First-principles data

At the ωB97M-V/C-PCM//B3LYP-D4 level, the aqueous cleavage of the Si-Br bond of Si(SiH3)3-Br (a cluster model of silicon after a halogen's etch) by water (helped by HF) (3 further explicit waters, etchant at 1 mol/L, associative path) (remark: this method missed its lab check; in ωB97M-V/SMD it lies below a neighboring minimum, so is no barrier from that side) shows a Gibbs energy of the second transition state relative to the separated reactants (Si-Br breaks and 2 H transfers, 25 °C) of 29.9 kJ/mol.

According to PBE0-D3(BJ)/SMD//B3LYP-D4, the H2PO4⁻-assisted reaction Si(OH)2F-OSiH3 + H2O (aq, Si-O cleavage, SiO2 cluster model) (3 further explicit waters, etchant at 1 mol/L, associative path) (remark: this method missed its lab check; in ωB97M-V/SMD it lies below a neighboring minimum, so is no barrier from that side) has a Gibbs energy of the second transition state relative to the separated reactants (H transfer, 25 °C) of 26.2 kJ/mol.

According to ωB97M-V/SMD//B3LYP-D4, the rupture of the Si–N linkage upon HF2⁻ attack on Si(NH2)2F–NHSiH3 (a molecular model of silicon nitride) in aqueous media (1 further explicit water, etchant at 1 mol/L, associative path) (remark: this method missed its lab check; in ωB97M-V/SMD it lies below a neighboring minimum, so is no barrier from that side; with so few waters the separated reactants lie too high, so the etchant seems too reactive) has a Gibbs energy of the second transition state relative to the separated reactants (2 H transfers, 25 °C) of 16.7 kJ/mol, a Gibbs energy of the fourth transition state relative to the separated reactants (H transfer, 25 °C) of 19.2 kJ/mol and a Gibbs energy of the sixth transition state relative to the separated reactants (Si-N breaks, 25 °C) of 22.6 kJ/mol.

According to r2SCAN-D4/SMD//B3LYP-D4, the Si–Ge bond-breaking reaction in the etching of SiGe by aqueous OH⁻ with N(CH3)4⁺, modeled by the SiH2(GeH3)-GeH3 cluster (3 further explicit waters, etchant at 1 mol/L, its parts already together, associative path) (remark: this method missed its lab check; no saddle was found, so a constrained structure stands in for it) has a Gibbs energy of the second transition state relative to the separated reactants (Si-Ge breaks, 25 °C) of 37.5 kJ/mol.